r2SCAN predicts that tetragonal Co11Ni2In [No. 129] (remark: the magnetic order is undecided) has a net magnetization of 1.5 Bohr magnetons per atom.

r2SCAN+U predicts that Li3NiFeSc3O8 [C222] has a net magnetization of 0.0 Bohr magnetons per atom.